a Σ3(112) grain boundary in Rh with Cl in hole 1 and Cl in hole 3 was studied in r2SCAN (VASP, on a learned potential's structure, cutoff ev: 450, mesh ang: 32, semicore: True), where its average segregation energy per defect equals -1.94 eV and its γ<sub>GB</sub> equals -2.54 J/m².